First-principles data

We ran DFT (r2SCAN) on CeIr3 (space group R-3m) and found that its total magnetic moment per atom is 0.0 μ_B/atom. We ran r²SCAN+U on MnAgF6 (space group I4/mmm, tetragonal) and found that its total magnetic moment per atom is 0.0 μ_B/atom. We ran DFT (r2SCAN) on Cr3Ga (space group Fm-3m) and found that its total magnetic moment per atom is 0.7 μ_B/atom. We ran r²SCAN+U on CaLaTi2O6 (space group P2) and found that its total magnetic moment per atom is 0.0 μ_B/atom. We ran DFT (r2SCAN) on GaMn2CrN (space group P4/mmm, tetragonal) and found that its total magnetic moment per atom is 0.0 μ_B/atom. We ran DFT (r2SCAN) on Cu4Hf3 (space group I4/mmm, tetragonal) and found that its total magnetic moment per atom is 0.0 μ_B/atom. We ran r²SCAN+U on NpIn2Br6 (space group P2_1/c, monoclinic) and found that its total magnetic moment per atom is 0.3 μ_B/atom. When MnAg2Cs2Cl6 (space group C2/m, monoclinic) is calculated with r²SCAN+U+rVV10, the total magnetic moment per atom is 0.0 μ_B/atom. We ran DFT (r2SCAN) on Pt3RuNi4 (space group C2/m, monoclinic) and found that its total magnetic moment per atom is 0.8 μ_B/atom. We ran DFT (r2SCAN) on Fe2Sn13 (space group P-1) and found that its total magnetic moment per atom is 0.0 μ_B/atom. We ran DFT (r2SCAN) on ZnPt2Cr (space group I4/mmm, tetragonal) and found that its total magnetic moment per atom is 0.0 μ_B/atom. We ran DFT (r2SCAN) on Mn2VTa (space group Pmma, orthorhombic) and found that its total magnetic moment per atom is 0.1 μ_B/atom.